Calculated properties

PBEsol (partly with r2SCAN force constants) + T-matrix and Boltzmann transport gives a Pb dopant on a Ga site (PbGa) in gallium arsenide GaAs (+1 charge state, 1 × 10²⁰ defects per cm³, excluding phonon scattering by free carriers) (remark: the same calculation in r2SCAN missed its lab check on dopants that give free carriers; the defect's scattering is probably a little low; from a small supercell, whose images affect the defect strongly) a 300 K lattice thermal conductivity with phonon MFPs boundary-limited to 20 nm of 5.03 W/mK, a 300 K lattice thermal conductivity with phonon MFPs boundary-limited to 100 nm of 9.34 W/mK and a 300 K lattice thermal conductivity with phonon MFPs boundary-limited to 1000 nm of 14.8 W/mK.

DFT (r2SCAN) predicts that wurtzite Al$_{0.67}$Sc$_{0.33}$N with 12.5% Y on the cation sublattice (unstressed, one Al$_{26}$Sc$_{16}$Y$_{6}$N$_{48}$ SQS, uniform polarity inversion across the flat-layer hexagonal state) has a P$_{s}$ = ΔP/2 along the c axis of 95.9 μC cm⁻².

a collision-limit estimate on ωB97M-V//PBE0-D3(BJ) gives the gas-phase reaction Li(acac) → Li + acac (acac: acetylacetonato) (remark: not checked against measurements) a common logarithm of an upper bound on the high-pressure-limit rate constant in s⁻¹ at 200 °C of -35.9, a common logarithm of an upper bound on the high-pressure-limit rate constant in s⁻¹ at 300 °C of -26.6 and a common logarithm of an upper bound on the high-pressure-limit rate constant in s⁻¹ at 400 °C of -20.1.

DD-PBE0 on HSE06 geometries gives a Fe dopant on a Si site (FeSi) in beta-Si$_{3}$N$_{4}$ [P6$_{3}$/m] (charge -1, spin 5/2, about Cs symmetry, nucleus: Si with 4 N at 1.69 to 1.75 Å, 3.11 Å from the atom with the most spin, mean of 2 alike) (remark: the isotropic part lacks core polarization) an A$_{iso}$(²⁹Si) of -2.13 MHz and a ²⁹Si dipolar hyperfine coupling T (A∥ = a$_{iso}$ + 2T) of -0.52 MHz.

LAK on r2SCAN geometries predicts that a Ga atom (neighbours O at 1.84, 1.89, 1.91, 1.91 and 2.30 Å; nearest metal Ga at 2.79 Å; 4.67 Å from the defect) at an O vacancy holding one H (charge 0; as H on metal; the missing O was bonded to 3 Ga; nearest metals Ga at 1.7 Å, Ga at 2.0 Å, Ga at 2.2 Å, Ga at 3.0 Å and Ga at 3.4 Å) in Ga$_{2}$O$_{3}$ in the amorphous phase (remark: a learned potential made the glass; this form is never the stable one in HSE06) has an integrated s spin density within the atom's PAW sphere of 0.005 electrons, a l = 1 projected spin population in the atom's PAW augmentation sphere of 0.004 electrons and a d-orbital spin population in the atom's PAW sphere of 0.001 electrons.

LC-ωPBE-D3(BJ)/SMD//B3LYP-D4 with no outer waters predicts that the aqueous conversion of [TeO2(OH)2]²⁻ (seesaw, singlet) to [TeO3]²⁻ (trigonal pyramidal, singlet) (stoichiometry completed with H₂O(l)) (remark: not checked against measurements) has a change in standard Gibbs free energy at 25 °C of -15.5 kJ mol⁻¹.

harmonic free energies on optB88-vdW//rev-vdW-DF2 predicts that atomic H overlayer on the Hf-N co-terminated (100) face of HfN (surface cell area 1.03 nm²) (remark: not checked against measurements; rough, and ignores reactions) has a θ$_{eq}$ at 200 °C and 10 Pa H$_{2}$ of 0.0 per nm², a θ$_{eq}$ at 300 °C and 10 Pa H$_{2}$ of 0.0 per nm² and a θ$_{eq}$ at 400 °C and 10 Pa H$_{2}$ of 0.0 per nm².

ωB97M(2)//PBE0-D3(BJ) gives the gas-phase reaction SbH2(vinyl) → SbH + C2H4 (remark: not checked against measurements; the products need a change of spin) a ΔH^‡(298 K), single step of 146.8 kJ mol⁻¹.

ωB97X-D3(BJ) gives the gas-phase reaction Si(CH3)3(NHSi(CH3)3) + HOSiH2OSiH2OH → Si(CH3)3(OSiH2OSiH2OH) + Si(CH3)3(NH2) (path: proton relay through the neighboring OH; second reactant: a molecular model of a pair of neighbouring silanols; surface modeled: silica) an entropy of the singlet transition state relative to the separated reactants at 298 K and 1 bar of -238.1 J/(mol K) and a change in zero-point energy on going from the free reactants to the singlet transition state of 11.4 kJ mol⁻¹.

r2SCAN+rVV10 gives a neutral As atom on N's site in clean GaN(0001)-2×2 with Ga adatoms (1.05 nm² cell) a mean As–host bond length with As one atomic layer below the topmost layer of 2.35 Å and a mean bond length ⟨d(As–host)⟩ for As at a site in the 6th atomic layer of 2.25 Å.

LC-ωPBE-D3(BJ)/SMD//B3LYP-D4 with no outer waters gives the aqueous conversion of [Zr(C2H3O2)(OH)(H2O)6]²⁺ (dodecahedral, singlet, ligand bound by 1 carboxyl O) to [Zr(C2H3O2)(OH)(H2O)4]²⁺ (pentagonal bipyramidal, singlet, ligand bound by 2 carboxyl O) (balanced by liquid water; ligand, in any protonation state: acetate) (remark: not checked against measurements) a change in standard Gibbs free energy at 25 °C of -28.8 kJ mol⁻¹.

PBE0-D3(BJ)//ωB97X-D3(BJ) predicts that the gas-phase dissociative ionization e⁻ + MoCl(NMe2) → MoCl⁺ + NMe2 + 2 e⁻ (remark: not checked against measurements) has a thermochemical onset at 0 K of 11.06 eV.

rev-vdW-DF2 gives the transfer of one I atom from adsorbed Al(Me-amd)I2 to the Al/Co-terminated CoAl(110) surface to give adsorbed Al(Me-amd)I (Me-amd: N,N'-dimethylacetamidinate) (remark: this method missed its lab check; an adsorbate has partly split) an E$_{a}$ from the adsorbed reactant of 0.15 eV.

HSE06 on r2SCAN geometries predicts that an O atom (bonded to 3 In at 2.01 to 2.10 Å) in amorphous phase of In-Ga-Zn-O with 10:1:1 cation stoichiometry (quenched, defect-free, sample ID 2) (remark: such values missed their lab check; a learned potential made the glass) has an oxygen-17 quadrupolar coupling C_Q of 5.38 MHz.

rev-vdW-DF2 gives the reaction Ni(CH2CHCH2)Cp(g) + 2/3 Si3H8(g) → NiSi2(s) + 4 C2H2(g) + 11/3 H2(g) (remark: this method missed its lab check, putting depositions too far uphill) an electronic energy of reaction of 6.66 eV, a reaction free energy ΔG(T = 200 °C, p$_{i}$ = 1 bar for each gas) of 2.20 eV, a reaction free energy ΔG(T = 300 °C, p$_{i}$ = 1 bar for each gas) of 1.40 eV and a reaction free energy ΔG(T = 400 °C, p$_{i}$ = 1 bar for each gas) of 0.59 eV.

BEEF-vdW on rescaled rev-vdW-DF2 geometries gives N substituting for one Ni atom at a depth of 4.0 Å in Ni/Si-terminated NiSi(111) (b < a < c setting, N relaxes off-site) (remark: the same calculation in rev-vdW-DF2 missed its lab check on pure metals) an E$_{sub}$ (N from NH$_{3}$(g) − 3/2 H$_{2}$(g), Ni to FM bulk Ni) of 2.61 eV.

a collision-limit estimate on r2SCAN-D4//PBE0-D3(BJ) gives the gas-phase reaction Zr(OMe)3(OEt) → Zr(OMe)2(OEt) + OMe (remark: not checked against measurements) a common logarithm of an upper bound on the high-pressure-limit rate constant in s⁻¹ at 200 °C of -29.1, a common logarithm of an upper bound on the high-pressure-limit rate constant in s⁻¹ at 300 °C of -20.5 and a common logarithm of an upper bound on the high-pressure-limit rate constant in s⁻¹ at 400 °C of -14.4.

scalar-relativistic Hartree-Fock gives an isolated pair of neutral Bi atoms (lowest electronic state found, relative to the separate atoms) (remark: not checked against measurements; lacks spin-orbit coupling, which matters here) an energy relative to the separated atoms at R = 1.2 Å of 199.9 eV, an energy relative to the separated atoms at R = 1.3 Å of 131.7 eV, an energy relative to the separated atoms at R = 1.4 Å of 87.82 eV, an energy relative to the separated atoms at R = 1.5 Å of 59.07 eV, an energy relative to the separated atoms at R = 1.6 Å of 39.92 eV and an energy relative to the separated atoms at R = 1.8 Å of 18.11 eV.

rev-vdW-DF2//r2SCAN+rVV10 gives the reaction Ru(EtCp)(NC4H4) → Ru(EtCp)* + NC4H4* (Ru(EtCp)(NC4H4) = (ethylcyclopentadienyl)(pyrrolyl)ruthenium) on bare Mo(110) (1.12 nm² cell) (remark: not checked against measurements) a reaction energy from the separated reactants to the adsorbed products, with the surface annealed of -4.26 eV.

rev-vdW-DF2 predicts that the reaction SiCl3N(C(CH3)(NCH(CH3)2))(CH(CH3)2)* → iPr-amd* + SiCl3* on Si-terminated CoSi2(111) (iPr-amd: N,N'-diisopropylacetamidinate) (remark: not checked against measurements; a lower, chelated state may have been missed) has a Δ$_{r}$E for separately adsorbed species of -1.60 eV.

PBE0-D3(BJ)/SMD//B3LYP-D4 with no outer waters gives the aqueous equilibrium [Ru(H2O)6]³⁺ + C4H4O6²⁻ ⇌ [Ru(C4H4O6)(H2O)4]⁺ + 2 H2O (ligand, in any protonation state: L-tartrate) (remark: the same calculation in ωB97M-V/SMD missed its lab check; the method's mean absolute error on like measurements is 8.8 log units) a log10 of the complex formation constant at 25 °C of 25.1.

RPBE predicts that L12 TaRh$_{3}$ (remark: not checked against measurements) has a ρ₀ × λ, isotropic constant electron mean free path of 9.98 ×10⁻¹⁶ Ω m².

RPBE + Boltzmann transport predicts that intermetallic PdBi [P6$_{3}$/mmc] (remark: the same calculation in r2SCAN missed its lab check) has a ρ$_{ph}$ along the a axis at 673 K of 28.6 μΩ·cm, an electrical resistivity due to phonon scattering at 673 K, current along c of 37.5 μΩ·cm and a ρ$_{ph}$,avg at 673 K (average over directions) of 31.1 μΩ·cm.

r2SCAN-D4//ωB97X-D3(BJ) gives gaseous AsCl2⁻ (singlet, anion of: arsenic dichloride) (remark: a ground state's spin is unsure) an E$_{el}$(S = 1) − E$_{el}$(S = 0) of -0.04 eV.

r2SCAN+rVV10 with HSE06 band edges gives a Sb dopant on a Mo site (SbMo) in 2H-MoSe$_{2}$ (dopant-favourable growth limit, (Δμ_Sb, Δμ_Mo) = (-0.71, -2.25) eV with respect to the elements) (remark: not checked against measurements) a formation energy at the VBM for charge state +1 of 3.15 eV, a formation energy at the VBM for charge state 0 of 3.20 eV, a formation energy at the VBM for charge state -1 of 3.70 eV, a formation energy at the VBM for charge state -2 of 5.03 eV and a defect formation energy with E$_{F}$ halfway between the VBM and CBM of 3.01 eV.

r2SCAN+rVV10 predicts that the reaction SiHCl3 → SiHCl2* + Cl* on a-Al$_{2}$O$_{3}$ (7.2 OH/nm²) (1.11 nm² supercell) (remark: one patch of a glass that a learned potential made; other bonds change too; the slab has a lower form) has a Bader atomic charge of the Al atom taking part in the reaction, at the transition state of 2.60 e, a Bader atomic charge of the O atom taking part in the reaction, at the transition state of -1.52 e, a Bader atomic charge of the Si atom taking part in the reaction, at the transition state of 3.01 e and a Bader atomic charge of the Cl atom taking part in the reaction, at the transition state of -0.76 e.

DFT (r2SCAN) predicts that the arsenic dangling bond with two Ga back-bond neighbors near the interface between Al$_{2}$O$_{3}$ and As-terminated GaAs(001) (0.7 Å into the GaAs from interface 1, the upper As-terminated (001) face of GaAs against Al2O3, total charge 0, reaction: As• + H2 → As-H + H) (remark: one path at one site in one model; a route with other bond changes is lower; the released atom ends up bonded, not free; not checked against measurements) has an E$_{TS}$ − E(DB⁰) − E(H$_{2}$, gas) of 0.64 eV.

r2SCAN+rVV10 predicts that a free-standing (010) film of 6 cation layers cut from monoclinic (P21/c) Hf0.5Zr0.5O2 (Hf and Zr in alternate planes, at +3% biaxial strain, bare) (remark: the same calculation in HSE06 missed its lab check; the k-mesh can miss a band edge) has an ionisation potential from the bulk valence band maximum at the higher-vacuum-level face of 8.22 eV and an E$_{vac}$ − E$_{VBM}$(bulk) on the side with the lower vacuum level of 8.14 eV.

hybrid DFT (HSE06) predicts that isolated carbon adatom on an unsupported 2H-WS$_{2}$ monolayer (remark: the same atoms are lower as another defect; such values missed their lab check) has a double donor level (2+/+) above E$_{v}$ of -0.40 eV, a double donor level (2+/+) below E$_{c}$ of 2.76 eV, a defect level ε(+2/+1) with respect to the vacuum level of -6.51 eV, a donor level (+/0) above E$_{v}$ of 1.02 eV, a donor level (+/0) below E$_{c}$ of 1.34 eV and a defect level ε(+1/0) with respect to the vacuum level of -5.09 eV.

rev-vdW-DF2 gives the reaction Cu(dmap)2* → Cu(CH3N(CH3)CH2CH(CH2)O)(dmap)* + H* on Al-terminated θ-CuAl2(001) precovered with 3.8 CH3 per nm² (1.83 nm² cell, dmap: 1-dimethylamino-2-propoxide) (remark: this method missed its lab check on clean surfaces' barriers; the surface itself rearranges; the layer rearranges into a higher form than its reference, and a lower one may exist; the search may have missed a lower arrangement of the layer; it binds differently on the clean surface) a transition-state destabilization relative to the clean surface, both energies referenced to the gas (positive = less stable) of -0.06 eV.

r2SCAN+rVV10 predicts that V_O near the a-HfO$_{2}$/1L-WSe$_{2}$ interface (2.0 Å deep in amorphous HfO$_{2}$ from interface 2, site coordinated to 3 Hf, E$_{F}$ = 0 measured from the VBM of 1L WSe$_{2}$, molecular O$_{2}$ reference) (remark: one site in one model; the defect moves or rebonds away from this site; not checked against measurements) has a formation energy, charge state 0 of 4.33 eV.

r2SCAN+rVV10//rev-vdW-DF2 predicts that CH$_{2}$NC(CH$_{3}$)NC adsorbed on the Co/Si-terminated CoSi(100) surface (remark: the same calculation in rev-vdW-DF2 missed its lab check; the slab's lower magnetic state isn't used) has an E$_{form}$ (ref. CH$_{4}$(g), NH$_{3}$(g), H$_{2}$(g)) of 5.65 eV.